DFT results

Calculations on Zn₂SO (Pmc2₁, No. 26) with r2SCAN-L (remark: doubtful: it includes the strain energy of another functional's geometry) yield an alloy formation enthalpy from the P63mc parent compounds ZnO and ZnS of 61.96 meV/atom.

With PET-MAD-S 1.6 (machine-learned potential), we obtain for Zn4S3O (P63mc) an alloy formation enthalpy from the P63mc parent compounds ZnO and ZnS of 51.31 meV/atom.